{"compound": "Mo(110) with 3.6 Cl per nm² on its terrace", "system": "etch step *MoO2 + *Cl → MoO2Cl(g) (the Mo is an adatom, and takes Cl from the terrace), 1.12 nm² cell", "method": "rev-vdW-DF2//r2SCAN+rVV10", "remark": "not checked against measurements", "reaction energy (to the adsorbed products, before desorption) [eV]": 0.40, "reaction energy (to the adsorbed product in its lowest form found) [eV]": 0.16}